Computed values

optB88-vdW//r²SCAN+rVV10 predicts that an inhibitor layer of aniline (bound by aniline → C6H6N* + H*, opening a bond of the surface) on NH2- and H-passivated Si(100)-(2×1) with one of each on every dimer and the NH2 groups lined up on a single side of the row (supercell area of 1.18 nm²) (remark: r2SCAN+rVV10 missed its lab check on layers' densities and losses; this layer may not form) has a saturation packing density, limited by available sites or by a loss of over 0.5 eV in energy gain relative to the first molecule of 2.5 molecules per nm². rev-vdW-DF2//r²SCAN+rVV10 gives an inhibitor layer of butanethiol (bound by BuSH + NH2* → C4H9S* + NH3) on α-cristobalite SiO2(101) with 4.9 NH2 per nm² (1.63 nm² cell) (remark: r2SCAN+rVV10 missed its lab check on layers' densities and losses; the slab has a lower form; this layer may not form) a saturation packing density, limited by available sites or by a loss of over 0.5 eV in energy gain relative to the first molecule of 4.9 molecules per nm². rev-vdW-DF2//r²SCAN+rVV10 predicts that an inhibitor layer of 1,2-ethanedithiol (bound by ethanedithiol + OH* → C2H5S2* + H2O) on a-Al2O3 with a surface OH coverage of 7.2 per nm² (supercell area of 1.11 nm²) (remark: r2SCAN+rVV10 missed its lab check on layers' densities and losses; one patch of a glass that a learned potential made; the full layer is unfavourable at 200 °C and 100 Pa; the slab has a lower form) has a saturation packing density, limited by available sites or by a loss of over 0.5 eV in energy gain relative to the first molecule of 2.7 molecules per nm². RPBE//r²SCAN+rVV10 predicts that an inhibitor layer of trimethylamine (bound by NMe3 → C3H8N* + ½ H2) on bare Mo(110) (1.54 nm² cell) (remark: r2SCAN+rVV10 missed its lab check on layers' densities and losses; its electronic state is in doubt) has a saturation packing density, limited by available sites or by a loss of over 1.1 eV in energy gain relative to the first molecule of 3.3 molecules per nm². optB88-vdW//r²SCAN+rVV10 gives an inhibitor layer of benzaldehyde (bound by benzaldehyde → C7H5O* + ½ H2) on bare ruthenium(0001) (supercell area of 1.57 nm²) (remark: r2SCAN+rVV10 missed its lab check on layers' densities and losses) a saturation packing density, limited by available sites or by a loss of over 2.0 eV in energy gain relative to the first molecule of 2.5 molecules per nm². optB88-vdW//r²SCAN+rVV10 gives an inhibitor layer of butylamine (bound by BuNH2 → C4H10N* + ½ H2) on bare copper(111) (supercell area of 1.48 nm²) (remark: r2SCAN+rVV10 missed its lab check on layers' densities and losses; the full layer is unfavourable at 200 °C and 100 Pa) a saturation packing density, limited by available sites or by a loss of over 0.5 eV in energy gain relative to the first molecule of 6.1 molecules per nm². rev-vdW-DF2//r²SCAN+rVV10 gives an inhibitor layer of thiophene (bound by thiophene → C4H3S* + ½ H2) on bare TiN(100) (1.78 nm² cell) (remark: r2SCAN+rVV10 missed its lab check on layers' densities and losses; its electronic state is in doubt; this layer may not form) a saturation packing density, limited by available sites or by a loss of over 0.5 eV in energy gain relative to the first molecule of 3.9 molecules per nm². optB88-vdW//r²SCAN+rVV10 predicts that an inhibitor layer of phenylphosphonic acid (bound by PhPO3H2 + OH* → PC6H5O3* + H* + H2O) on amorphous HfO2 with 6.7 OH per nm² (1.19 nm² cell) (remark: r2SCAN+rVV10 missed its lab check on layers' densities and losses; one patch of a glass that a learned potential made; the first product reacted further) has a saturation packing density, limited by available sites or by a loss of over 1.0 eV in energy gain relative to the first molecule of 3.3 molecules per nm².